[HSEsol] Al3 Ga2 O8(100) (C2/m), 13.5 Å thick film (remark: doubtful: it includes the strain energy of another functional's geometry): surface formation energy = 1.15 J m⁻²
[DFT-r2SCAN] Nb1 Ru6 Ta2 Ti3 (I4/mmm), Vac_Ti^0 (site 1 of 2), simulation box of 24 atoms: average outward relaxation of the first-neighbor shell around the defect = 0.000 angstrom, largest host-atom relaxation distance = 0.080 angstrom
[DFT-PBEsol] CsRbPdSe2 (Imm2), (010) surface, 11.4 Å film: IP = 3.90 eV
[MACE-MPA-0 (machine-learned potential)] Ag2 Au1 In1 (Imm2): V/N = 18.9 Å^3/atom
[DFT-PBEsol] Cd3 S2 Te1(010) (Imm2), 12.8 Å thick film: surface formation energy = 0.43 J m⁻²
[PET-OMAD-S (machine-learned potential)] Rb2TiBr4I2 (C2/m): heat of formation = -1.49 eV per atom
[DFT-r2SCAN] Ag1 Ge1 O5 Ta1 (C2/c), Pt_Ag, on 1 of 4 sublattice sites: lattice parameter a = 6.627 angstrom, b = 9.190 angstrom, unit cell dimension c = 7.476 angstrom, ⟨d_NN⟩ (dopant site, 7-fold coordination) = 2.610 angstrom, ΔV_atom/V_atom = -1.721 %
[DFT-HSE06] Ac1 K1 Se1 Te1(11-20) (R3m), 7.0 Å thick film: calculated direct gap E_g,dir = 2.255 eV
[DFT-PBEsol] TaFeGe (P63mc): net spin moment = 0.29 μB per atom
[DFT-PBEsol] Ba1 O3 Ti1(001) (P2_1/m), 12.6 Å thick film: IP = 5.27 eV
[DFT-PBEsol] Al1 Co1 Ti1 (P-62m): heat of formation = -0.53 eV per atom
[DFT-r2SCAN] ordered Cd0.5Zn0.5Te (R3m), In_Zn, on 1 of 7 sublattice sites (remark: doubtful): energy of substitution = 0.83 eV
[DFT (LDA)] PtTe2 (C2/m), sheet, 2 layers: electronic density of states near the Fermi level (within about 0.2 eV) = 0.314 states/eV per atom
[DFT-r2SCAN] Pd1 Pt1 Ta8 (P-1): v_t (polycrystal) = 2.074 km s⁻¹, elastic Debye temperature θ_D = 268.0 K
[PET-OMat-S (machine-learned potential)] Ge2 Ni2 Pd1 Ti1 (P4mm), Zn_Ge (next to 4 Ni, 4 Pd and 1 Ti), on 1 of 8 sublattice sites: energy of substitution = 0.52 eV
[DFT-HSE06] YScB4 (P6/mmm): electronic density of states near the Fermi level (within about 0.4 eV) = 0.238 states/eV per atom